Within PBE, a thin (010)-oriented layer of intermetallic IrPt (approximately 8 Å thick, with Ni on the outermost Ir sites) is found to have a work function of 5.08 eV.
Within PBE, a (010)-oriented surface of GeC$_5$Si$_2$ [Cm] (slab thickness = 4.5 Å) is found to have a work function of 5.10 eV.
A (101)-oriented surface of intermetallic Na$_2$Au [I4/mcm] (slab thickness = 11.2 Å) was studied in LDA, where its work function equals 3.04 eV.
The (10-10) surface of CoGe2 [P-3m1] (7.9 Å film) was studied in PBE, where its work function equals 4.46 eV.
Within PBEsol, the (100) surface of Sb2Te3 [Immm] (8.6 Å film) is found to have a work function of 4.40 eV. In the lab, Sb2Te3 (R-3m) shows a work function of 4.45 eV.
Within PBEsol, a (100)-oriented surface of Ni$_4$As$_3$Bi [Imm2] (slab thickness = 7.3 Å) is found to have a work function of 4.78 eV.
Within PBE, a (110)-oriented surface of ordered TiGa$_{0.5}$Al$_{0.5}$ [Pmmm] (slab thickness = 6.9 Å) is found to have a work function of 4.06 eV.
A (111)-oriented surface of intermetallic CuAu$_3$ [Pm$\bar{3}$m] (slab thickness = 4.6 Å) was studied in PBEsol, where its work function equals 5.44 eV.
Within PBE, a thin (100)-oriented layer of intermetallic TaAl$_3$ (approximately 8 Å thick, with Pd on the outermost Al sites) is found to have a work function of 4.52 eV.
Within PBEsol, a (11$\bar{2}$0)-oriented surface of intermetallic MnCo [P$\bar{6}$m2] (slab thickness = 8.5 Å) (remark: doubtful) is found to have a work function of 4.48 eV.
A (110)-oriented surface of B1 MgSe (slab thickness = 5.8 Å) was studied in vdW-DF, where its work function equals 4.50 eV.
A (100)-oriented surface of cobalt nickel silicide (CoNi$_2$Si$_6$) [I4/mmm] (slab thickness = 7.6 Å) was studied in PW91, where its work function equals 4.77 eV.
A (11$\bar{2}$0)-oriented surface of PbSiGe$_2$ [R3m] (slab thickness = 8.5 Å) was studied in PBEsol, where its work function equals 4.51 eV.
Within r2SCAN, the (010) surface of Pt5NiSi3 [Amm2] (22.5 Å film) is found to have a work function of 5.16 eV.
Within LDA, the (010) surface of ScInN2 [C2/m] (4.8 Å film) is found to have a work function of 4.38 eV.
Within LDA, a 2D sheet of TaMoSeS$_3$ (remark: doubtful) is found to have a work function of 6.10 eV.